Simulation summary

| Crystal | Space group | Case | Method | Remark | Magnetic moment per atom [μB/atom] | expt. |
|---|---|---|---|---|---|---|
| MnFe3 | P4/mmm | +1% biaxial strain in the (110) plane | rSCAN | - | 2.75 | - |
| NiPS$_3$ | C2/m, No. 12 | -1% [100] uniaxial strain | PBE+D3(BJ) | - | 0.00 | - |
| Cd$_2$MgMnS$_4$ | Pm, No. 6 | applied [100]–[001] shear of +5.4% | HSE06 | - | 0.62 | - |
| Cl$_3$Cr | - | freestanding sheet, under an in-plane biaxial strain of -1.5% | GGA-PBEsol | - | 0.75 | - |
| schafarzikite-type CoO$_4$Sb$_2$ | - | - | GGA-PBE | - | 0.43 | - |
| O$_6$Sb$_2$ScTi | Pmm2, No. 25 | - | RPBE | - | 0.06 | - |
| CdI2-type Te$_2$V | - | - | MS2 | - | 0.43 | - |
| La2MnFeO6 | Fm-3m | - | GGA-PBEsol | - | 0.70 | - |
| LuO$_3$V | Pm$\bar{3}$m, No. 221 | fixed PrVO$_3$ cell | HSE06 | doubtful | 0.40 | - |
| FeNiPdPt | Pmmm, No. 47 | +2% [001] uniaxial strain | GGA-PBEsol | - | 1.19 | - |
| FeMnNiPt | P4mm, No. 99 | - | r²SCAN | not the ground state | 2.11 | - |
| In$_2$MnSnTe$_4$ | I$\bar{4}$2m, No. 121 | +1.6% equibiaxial strain in (001) | HSE06 | - | 0.00 | - |
| O$_6$PbSnV$_2$ | Fm$\bar{3}$m, No. 225 | - | LDA | - | 0.06 | - |
| Co$_2$LaO$_6$Y | P$\bar{3}$m1, No. 164 | - | HSE06 | not the ground state | 0.40 | - |
| O$_6$RuSnSr$_2$ | I4/m, No. 87 | +1.5% [110] uniaxial strain | GGA-PBE | - | 0.20 | - |
| BCCo$_2$Fe$_2$ | Pm, No. 6 | -1.5% [100] uniaxial strain | GGA-PBEsol | - | 0.72 | - |
| CrNbTe$_4$ | - | freestanding sheet | LDA | - | 0.38 | - |
| VMoN2 | P4/mmm | - | GGA-PBEsol | - | 0.09 | - |
| CaCu5-type Co$_5$La | - | - | GGA-PBEsol | - | 1.12 | saturation moment per atom 1.18 μB (CaCu5 type, 4.2 K) |
| AlCoCu | F$\bar{4}$3m, No. 216 | +1.5% equibiaxial strain in (111) | PW91 | - | 0.29 | - |
| PtTe$_4$V | P2/m, No. 10 | - | vdW-DF-cx | - | 0.27 | - |
| Fe$_2$Mn$_3$O$_8$ | Cmce, No. 64 | - | PBE+U | - | 0.08 | - |
| Cl$_2$Co | - | freestanding sheet, uniaxial strain of +2% parallel to the shortest primitive vector | GGA-PBE | - | 1.00 | - |
| HfPtSe$_6$V | P3m1, No. 156 | +2% equibiaxial strain in (11$\bar{2}$0) | LDA | - | 0.13 | - |
| BaMnO$_3$ | P6$_3$mc, No. 186 | - | GGA-PBE | - | 0.60 | - |
| C14 Ni$_3$SiTi$_2$ | - | - | GGA-PBE | - | 0.00 | - |
| RuFeCTe | Pmn21 | - | r²SCAN | - | 0.00 | - |
| Cl$_6$MnSn | R3, No. 146 | +3% equibiaxial strain in (0001) | rev-vdW-DF2 | - | 0.62 | - |
| Cs$_2$F$_4$Ni | I4/mmm, No. 139 | - | PBE+U | - | 0.00 | - |
| Bi2RuFeO6 | P4/mmm | at 8 GPa | GGA-PBE | - | 0.47 | - |
| Fe$_5$Ni$_4$Pt | P4/mmm, No. 123 | - | LDA | - | 1.55 | - |
| CoFe | Fd-3m | - | GGA-PBEsol | doubtful | 1.76 | CoFe (CuZn type, Pm-3m): saturation moment per atom 2.35 μB (0 K, ordered state) |